crystal & space group & system & functional & result \\
\hline
lanthanum orthoniobate & P2$_{1}$/c & temperature: 300 & r2SCAN & LTC in the direction of easiest heat flow at 300 K from the phonon Boltzmann equation at the r2SCAN level 3.61 W/(m·K); isotopically pure average lattice thermal conductivity at 300 K (r2SCAN, BTE) 2.97 W/(m·K); four-phonon scattering rate of heat-carrying phonons normalized to their total rate at 300 K (Boltzmann equation, r2SCAN functional) 5 %; mean free path above which phonons carry half of the heat at 300 K (Boltzmann transport, r²SCAN) 16.0 nm \\
wurtzite cadmium(II) selenide & - & temperature: 300, grain: 50 & r2SCAN+rVV10 & LTC in the direction of easiest heat flow at 300 K from the phonon Boltzmann equation at the r2SCAN level 5.48 W/(m·K); isotopically pure average lattice thermal conductivity at 300 K (r2SCAN, BTE) 5.27 W/(m·K); four-phonon scattering rate of heat-carrying phonons normalized to their total rate at 300 K (Boltzmann equation, r2SCAN functional) 45 %; mean free path above which phonons carry half of the heat at 300 K (Boltzmann transport, r²SCAN) 70.0 nm; κ$_{L}$/κ$_{L}$,bulk for 50 nm grains at 300 K (r2SCAN+vdW) 46 % \\
K$_{3}$Ba$_{2}$Bi$_{3}$ & I-42m & temperature: 300 & r2SCAN+rVV10 & LTC in the direction of easiest heat flow at 300 K from the phonon Boltzmann equation at the r2SCAN level 0.41 W/(m·K); minimum principal component of κ$_{ph}$(300 K) from the BTE at the r²SCAN level 0.27 W/(m·K); highest-to-lowest directional ratio of lattice thermal conductivity κ$_{l}$ at 300 K obtained by solving the BTE with r2SCAN force constants 1.53; isotopically pure average lattice thermal conductivity at 300 K (r2SCAN, BTE) 0.37 W/(m·K); average frequency-normalised phonon broadening at 300 K from r2SCAN including dispersion interactions 5.0 %; proportion of κ$_{lat}$ due to interband phonon tunnelling at 300 K (r2SCAN with vdW interactions) 26 % \\
Li2ZnMo2N4 & R-3m & temperature: 300 & r2SCAN & LTC in the direction of easiest heat flow at 300 K from the phonon Boltzmann equation at the r2SCAN level 22.81 W/(m·K); isotopically pure average lattice thermal conductivity at 300 K (r2SCAN, BTE) 18.30 W/(m·K); four-phonon scattering rate of heat-carrying phonons normalized to their total rate at 300 K (Boltzmann equation, r2SCAN functional) 13 %; mean free path above which phonons carry half of the heat at 300 K (Boltzmann transport, r²SCAN) 19.7 nm; r2SCAN phonon thermal conductivity in the a direction at 300 K from Boltzmann transport theory 22.81 W/(m·K); BTE-calculated b-direction phonon thermal conductivity κ$_{ph}$ at 300 K in r2SCAN 22.81 W/(m·K) \\
Ba$_{3}$MoO$_{3}$N$_{2}$ & I4cm & temperature: 300 & r2SCAN+rVV10 & LTC in the direction of easiest heat flow at 300 K from the phonon Boltzmann equation at the r2SCAN level 1.54 W/(m·K); minimum principal component of κ$_{ph}$(300 K) from the BTE at the r²SCAN level 1.42 W/(m·K); highest-to-lowest directional ratio of lattice thermal conductivity κ$_{l}$ at 300 K obtained by solving the BTE with r2SCAN force constants 1.08; isotopically pure average lattice thermal conductivity at 300 K (r2SCAN, BTE) 1.47 W/(m·K); average frequency-normalised phonon broadening at 300 K from r2SCAN including dispersion interactions 4.6 %; proportion of κ$_{lat}$ due to interband phonon tunnelling at 300 K (r2SCAN with vdW interactions) 27 % \\
CsP & P2$_{1}$2$_{1}$2$_{1}$ & temperature: 300 & r2SCAN+rVV10 & LTC in the direction of easiest heat flow at 300 K from the phonon Boltzmann equation at the r2SCAN level 0.97 W/(m·K); minimum principal component of κ$_{ph}$(300 K) from the BTE at the r²SCAN level 0.32 W/(m·K); highest-to-lowest directional ratio of lattice thermal conductivity κ$_{l}$ at 300 K obtained by solving the BTE with r2SCAN force constants 3.06; isotopically pure average lattice thermal conductivity at 300 K (r2SCAN, BTE) 0.54 W/(m·K); average frequency-normalised phonon broadening at 300 K from r2SCAN including dispersion interactions 3.9 %; proportion of κ$_{lat}$ due to interband phonon tunnelling at 300 K (r2SCAN with vdW interactions) 16 % \\
BiScS$_{3}$ & Pnma & temperature: 300 & r2SCAN & LTC in the direction of easiest heat flow at 300 K from the phonon Boltzmann equation at the r2SCAN level 1.25 W/(m·K); isotopically pure average lattice thermal conductivity at 300 K (r2SCAN, BTE) 1.22 W/(m·K); mean phonon Γ/ω (r2SCAN, 300 K) 5.5 %; proportion of the phonon thermal conductivity due to interband tunnelling at 300 K in r2SCAN 31 %; four-phonon scattering rate of heat-carrying phonons normalized to their total rate at 300 K (Boltzmann equation, r2SCAN functional) 18 %; mean free path above which phonons carry half of the heat at 300 K (Boltzmann transport, r²SCAN) 2.3 nm \\
praseodymium oxytelluride & I4/mmm & temperature: 300 & r2SCAN & LTC in the direction of easiest heat flow at 300 K from the phonon Boltzmann equation at the r2SCAN level 9.37 W/(m·K); isotopically pure average lattice thermal conductivity at 300 K (r2SCAN, BTE) 7.46 W/(m·K); four-phonon scattering rate of heat-carrying phonons normalized to their total rate at 300 K (Boltzmann equation, r2SCAN functional) 15 %; mean free path above which phonons carry half of the heat at 300 K (Boltzmann transport, r²SCAN) 16.8 nm \\
Ba2ZnTeO6 & Fm-3m & temperature: 300 & r2SCAN & LTC in the direction of easiest heat flow at 300 K from the phonon Boltzmann equation at the r2SCAN level 4.41 W/(m·K); isotopically pure average lattice thermal conductivity at 300 K (r2SCAN, BTE) 4.46 W/(m·K); mean phonon Γ/ω (r2SCAN, 300 K) 2.2 %; four-phonon scattering rate of heat-carrying phonons normalized to their total rate at 300 K (Boltzmann equation, r2SCAN functional) 14 %; mean free path above which phonons carry half of the heat at 300 K (Boltzmann transport, r²SCAN) 14.2 nm \\
NaHoTiO4 & P-421m & temperature: 300 & r2SCAN & LTC in the direction of easiest heat flow at 300 K from the phonon Boltzmann equation at the r2SCAN level 3.06 W/(m·K); isotopically pure average lattice thermal conductivity at 300 K (r2SCAN, BTE) 2.45 W/(m·K); four-phonon scattering rate of heat-carrying phonons normalized to their total rate at 300 K (Boltzmann equation, r2SCAN functional) 13 %; mean free path above which phonons carry half of the heat at 300 K (Boltzmann transport, r²SCAN) 17.9 nm; r2SCAN phonon thermal conductivity in the a direction at 300 K from Boltzmann transport theory 3.06 W/(m·K); BTE-calculated b-direction phonon thermal conductivity κ$_{ph}$ at 300 K in r2SCAN 3.06 W/(m·K) \\
layered LiRhO$_{2}$ & - & temperature: 300 & r2SCAN & LTC in the direction of easiest heat flow at 300 K from the phonon Boltzmann equation at the r2SCAN level 8.05 W/(m·K); isotopically pure average lattice thermal conductivity at 300 K (r2SCAN, BTE) 6.31 W/(m·K); four-phonon scattering rate of heat-carrying phonons normalized to their total rate at 300 K (Boltzmann equation, r2SCAN functional) 33 %; mean free path above which phonons carry half of the heat at 300 K (Boltzmann transport, r²SCAN) 7.6 nm \\
CsMoO$_{2}$(AsO$_{4}$) & Fddd & temperature: 300 & r2SCAN & LTC in the direction of easiest heat flow at 300 K from the phonon Boltzmann equation at the r2SCAN level 1.09 W/(m·K); isotopically pure average lattice thermal conductivity at 300 K (r2SCAN, BTE) 0.93 W/(m·K); four-phonon scattering rate of heat-carrying phonons normalized to their total rate at 300 K (Boltzmann equation, r2SCAN functional) 36 %; mean free path above which phonons carry half of the heat at 300 K (Boltzmann transport, r²SCAN) 3.9 nm \\